formula & space group & system & method & remark & result \\
\hline
O vacancy in the interface region of SiO2 on Si(001), model 3 & - & 2.0 Å into the amorphous SiO2 from interface 1, total charge +1, reaction: among the atoms of Si-H-Si, a step that breaks Si-H and forms Si-Si and O-H & r2SCAN + transition-state theory with a kT/h prefactor & one path at one site in one model; a more direct path may be much lower; the products have a lower arrangement; not checked against measurements & log10 k_−1 (k_−1 in s⁻¹, reverse step, ZPE-corrected) at 125 °C -6.0; log10 k_−1 (k_−1 in s⁻¹, reverse step, ZPE-corrected) at 400 °C 2.0 \\
InF3(01-12) & - & reaction In(OH)2* + F* → In vacancy + InF(OH)2(g) at a top In atom (originally bonded to 6 F), 1.17 nm² cell & RPBE//r2SCAN+rVV10 & not checked against measurements & desorption energy (E_des) of the etch product 3.30 eV \\
Ga-Zn-O in the amorphous phase (Ga:Zn at. ratio 2:1) & - & O atom (bonded to 3 Ga and 1 Zn; 3.75 Å from the defect) at interstitial H (charge -1; as a hydroxyl; nearest metals Ga at 2.4 Å, Zn at 2.5 Å, Zn at 2.6 Å, Zn at 2.6 Å and Ga at 2.7 Å) & LAK on r2SCAN geometries & such values missed their lab check; a learned potential made the glass; metals trap two of the electrons; includes a lasting rearrangement of the glass & ¹⁷O QCC (C_Q) -2.39 MHz \\
H_i near the Al2O3/InP(001) interface with In termination & - & 4.4 Å into the amorphous Al2O3 from interface 1, the upper cation-terminated (001) face of InP against Al2O3, bonded to 1 O at charge +1, bonded to 2 Al at charge -1 & TASK & one site in one model; one charge is only metastable; its depth differs with its charge; the same calculation in HSE06 missed its lab check & trap energy ET − EV for the +1/0 transition, with respect to the InP valence band 4.20 eV; trap energy ET − EV for the +1/-1 transition, with respect to the InP valence band 2.27 eV \\
GaN & - & calcium dopant on a gallium site (CaGa), charge +1, spin 1, about Cs symmetry, nucleus: Ga with 4 N at 1.92 to 1.96 Å, 1.96 Å from the atom with the most spin, mean of 4 alike & DD-PBE0 on HSE06 geometries & the isotropic part lacks core polarization & Fermi contact term for ⁶⁹Ga -48.0 MHz; dipolar hyperfine coupling T(⁶⁹Ga) (A∥ = A_iso + 2T) 1.21 MHz \\
fluorite-type CoSi2 & - & yttrium dopant on a cobalt site (YCo) & RPBE & not checked against measurements & Ω_rel 23.5 Å^3; minimum dE_f/dε over defect orientations for biaxial tensile strain in the (001) plane -215 meV/%; max. slope of formation energy vs. (001) in-plane biaxial tensile strain across orientational variants of the defect -135 meV/%; lowest slope of formation energy vs. tensile strain among defect orientations, uniaxial stress along [100] -90 meV/%; highest slope of formation energy vs. tensile strain among defect orientations, uniaxial stress along [100] -42 meV/% \\
β-Ga2O3 & C2/m & Zr on Ga's site next to a vacancy of O, on the Ga site with 6 O neighbours at a mean 2.00 Å and the O site with 3 Ga neighbours at a mean 1.87 Å, net spin 0 μB at charge +1 and 1 μB at charge 0 & r2SCAN & the pair isn't bound at some charges; one charge would lose its carrier to a band; such values missed their lab check & E(q = +1, Req of q = 0) − E(q = +1, Req of q = +1) 1.14 eV; SHR in charge state +1, from the geometry of charge state 0 47; effective vibrational energy ħΩ of the charge +1 state along the +1/0 configuration coordinate 19 meV; effective vibrational energy ħΩ of the charge 0 state along the +1/0 configuration coordinate 25 meV \\
elementary step SiH3CH3* → SiH2CH3* + H* on the Si termination of Mo3Si(110) at 11.1 nm⁻² C precoverage & - & surface cell area 1.35 nm² & r2SCAN+rVV10//rev-vdW-DF2 & the same calculation in rev-vdW-DF2 missed its lab check on clean surfaces' barriers; the surface itself rearranges; the layer rearranges into a lower form than its reference; an adsorbed state may be short-lived; it may split as it lands; the layer has a lower arrangement that the search missed; counts from the reactant's rearranged layer; may include a further rebuilding of the surface & transition-state energy relative to the adsorbed reactant 0.43 eV \\
reaction AlH3(N(CH3)3)* → AlH3* + N(CH3)3* on Al/Co-terminated CoAl(110) precovered with 14.3 Al per nm² & - & surface cell area 0.91 nm² & harmonic transition-state theory on RPBE//rev-vdW-DF2 & may be too fast, as any rise to the separated fragments isn't counted & log10 of the forward rate constant in s⁻¹ at 200 °C 8.2; log10 of the forward rate constant in s⁻¹ at 300 °C 9.3; log10 of the forward rate constant in s⁻¹ at 400 °C 10.0; log10 of the fraction of gas-phase collisions with the surface that lead to reaction at 300 °C -0.5 \\
hydroxylated rutile SnO2(110), with 4.7 terminal OH and 4.7 bridging OH per nm² & - & reaction OH* + H2S → SH* + H2O (surface group's replacement), 1.29 nm² cell & r2SCAN+rVV10 & sensitive to the slab's thickness & ΔE_ZPE of the intrinsic activation barrier (adsorbed state → TS) 0.03 eV; difference in zero-point energy between the transition state and the separated reactants 0.10 eV; zero-point vibrational contribution to ΔE_ads in the pre-reaction state 0.07 eV; zero-point correction to ΔE_rxn, from the separated reactants to the separated products 0.05 eV \\
elementary step HN(CH3)2* → N(CH3)2* + H* on the Al/Cu-terminated θ-CuAl2(101) surface & - & - & rev-vdW-DF2 & - & dTS(N-H), breaking bond 1.60 angstrom; imaginary frequency of the transition state (magnitude, rigid slab) 810 1/cm; Bader charge on the adsorbate in the transition state (net) -0.59 e; zero-point vibrational energy correction to the forward reaction barrier -0.25 eV \\
ZnO & - & copper-nitrogen pair (CuZn–NO), charge +3, spin 1/2, about Cs symmetry, nucleus: O with 4 Zn at 1.89 to 1.99 Å, 4.05 Å from the atom with the most spin & PBEsol on HSE06 geometries & may be spin-contaminated & Fermi contact hyperfine coupling a_iso of ¹⁷O -0.29 MHz; anisotropic ¹⁷O hyperfine coupling constant b (A∥ = a + 2b) -0.16 MHz; eQV_zz/h at the ¹⁷O nucleus -1.14 MHz; spin density integrated over the atom's Voronoi cell 0.000 electrons \\
(0001)-oriented α-Al2O3 with a hydroxylated surface (15.3 bridging OH sites/nm²) & - & band of the skeletal bend at C bonded to O and Ru (mixed with the skeletal bend at Ru bonded to six C and O; the 2nd highest in wavenumber of 3 such; 2 modes per cell) at the reacting site after the step Ru(dmbd)(CO)3 → Ru(dmbd)(CO)2* + CO (dmbd = 2,3-dimethylbutadiene), cell area 1.4 nm² & r2SCAN+rVV10 & such values missed their lab check in r2SCAN+rVV10; the product may have lower forms; less sure, as it couples to atoms that were held & intensity-weighted average harmonic wavenumber 520 1/cm \\
MgZnO2 & Pmc2_1, no. 26 & lithium dopant on a magnesium site (LiMg), ordered alloy, elemental reference states for all atomic chemical potentials & r2SCAN with HSE06 band edges & not checked against measurements & ΔHf (EF = E_VBM + Eg/2) 3.04 eV; most stable charge state with the Fermi level at midgap -1 e \\
Ru & P6_3/mmc, no. 194 & cleavage along a (0001) plane doped with Ta at Ru sites, Ta areal density 3.95 nm⁻², i.e. 1 per 4 in-plane primitive cells, uncharged cell, interlayer spacing 2.13 Å at the cut & r2SCAN & - & rigid-body separation energy E_sep at a crack opening of 0.25 Å 0.459 J m-2; rigid-body separation energy E_sep at a crack opening of 0.45 Å 1.171 J m-2; rigid-body separation energy E_sep at a crack opening of 0.55 Å 1.558 J m-2; rigid-body separation energy E_sep at a crack opening of 0.65 Å 1.944 J m-2; rigid-body separation energy E_sep at a crack opening of 0.9 Å 2.858 J m-2; rigid-body separation energy E_sep at a crack opening of 1.4 Å 4.260 J m-2 \\
β polymorph of Ga2O3 (C2/m) with 6.3×10²⁰ bismuth atoms per cm³ in place of 1.67% of its gallium atoms & - & periodic supercell, dopant charge state q = 0, site next to 6 O, undoped r2SCAN cell parameters, SOC not included & TASK on r2SCAN geometries & not checked against measurements; other states lie between the host-like edges & computed Δ(EC − EV) on doping for the host-like band edges 0.142 eV \\